Calculated properties

InBNP (P3m1) was studied in HSE06, where its theoretical minimum direct band gap equals 0.623 eV.
Ga3AlN4 (Pm) (-2% biaxial strain in the (001) plane) was studied in RPBE, where its hole effective mass (harmonic mean over directions) equals 0.575 m0.